Mg2O6SiSn (space group R3), biaxial ε∥ = -1.5%, (0001) plane by DFT-PBE → lowest optical phonon frequency at Γ (imaginary shown as negative) 193.8 1/cm, average high-frequency dielectric constant 3.525, n_avg (long-wavelength limit, mean over directions) 1.877, ne − no -0.096
nickel disilicide (NiSi2) (space group Fm-3m), uniaxial strain ε = -2% along [111] by DFT-PBE → lowest optical phonon frequency at Γ (imaginary shown as negative) 294.6 1/cm
S3Sb2Sc2Te3 (space group C2/m) by PBE+D3(BJ) → lowest optical phonon frequency at Γ (imaginary shown as negative) 54.25 1/cm
C6NbSi5 (space group P3m1) by SevenNet-0 (machine-learned potential) → lowest optical phonon frequency at Γ (imaginary shown as negative) 80.68 1/cm
SbBr3 (space group R-3) by PBE+D3(BJ) → lowest optical phonon frequency at Γ (imaginary shown as negative) 39.07 1/cm, average high-frequency dielectric constant 5.332, n_avg (long-wavelength limit, mean over directions) 2.309, ne − no -0.307 [experimental value: SbBr3 (orthorhombic): refractive index 1.74 (at 589 nm, 298 K); SbBr3 (phase not stated): size of the birefringence 0.05 (at 589 nm)]
Ag4OS (space group P-43m) by DFT-PBEsol → lowest optical phonon frequency at Γ (imaginary shown as negative) 18.35 1/cm
tantalum arsenide (TaAs) (space group I4_1md), biaxial ε∥ = -1.5%, (001) plane by DFT (LDA) → lowest optical phonon frequency at Γ (imaginary shown as negative) 128.6 1/cm
tetragonal strontium titanate (space group I4/mcm), uniaxial strain ε = -1% along [001] by rigid-ion Morse (force field) (remark: doubtful: the result may have an error that comes from the set-up or the analysis) → lowest optical phonon frequency at Γ (imaginary shown as negative) 170.2 1/cm
CoMo (space group P4/mmm) by DFT-PBEsol → lowest optical phonon frequency at Γ (imaginary shown as negative) 182.1 1/cm
AgAl3 (space group Pm-3m) by optB88-vdW → lowest optical phonon frequency at Γ (imaginary shown as negative) 60.34 1/cm
BaMgS2 (space group R-3m) by PW91 → lowest optical phonon frequency at Γ (imaginary shown as negative) 102.8 1/cm
3C-silicon carbide, +2% [001] uniaxial strain, lateral dimensions fixed by GFN1-xTB (tight binding) → lowest optical phonon frequency at Γ (imaginary shown as negative) 664.9 1/cm
CdHg3Se4 (space group P-43m), -1% biaxial strain in the (001) plane by Stillinger-Weber (force field) → lowest optical phonon frequency at Γ (imaginary shown as negative) 66.02 1/cm
Al2BInP4 (space group P3m1), uniaxial strain ε = +1.5% along [0001] by DFT-PBEsol → lowest optical phonon frequency at Γ (imaginary shown as negative) 51.81 1/cm
Al4GeO8 (space group C2/m) by SevenNet-l3i5+D3(BJ) (machine-learned potential) → lowest optical phonon frequency at Γ (imaginary shown as negative) 162.3 1/cm
BaCuSeF (space group P4/nmm) by PET-MAD-S 1.6 (machine-learned potential) → lowest optical phonon frequency at Γ (imaginary shown as negative) 47.84 1/cm